DFT results

| compound | space group | method | theoretical band gap [eV] |
|---|---|---|---|
| Ra₆Zr₂Ti₃SnO₁₈ | P3̄m1 | HSE06 | 4.08 |
| ordered Ge₀.₅Si₀.₅O₂ | Cmmm | DD-r2SCANH with spin-orbit coupling | 6.88 |
| ZnBe31O32 | P3m1 | HSE06 | 8.54 |
| LiSbO₂ | P2₁/c | HSE06 | 3.77 |
| Ba₃Sc₂IrO₉ | P3̄m1 | HSE06 | 1.89 |
| KInSb₄ | Fdd2 | HSE06 | 0.53 |
| GaBO₃ | P2₁ | DD-RSH-CAM with spin-orbit coupling | 8.31 |
| CsKHgGe | Ama2 | DD-r2SCANH with spin-orbit coupling | 0.83 |
| Y3Mg3N5 | P63/mmc | HSE06 | 1.93 |
| ordered K₀.₅Na₀.₅Cu₃S₂ | P3̄m1 | HSE06 | 1.99 |
| Pt₂ZnH | I4̄m2 | r2SCAN | 0.00 |
| ZnAu₂O₄ | C2/m | HSE06 | 2.45 |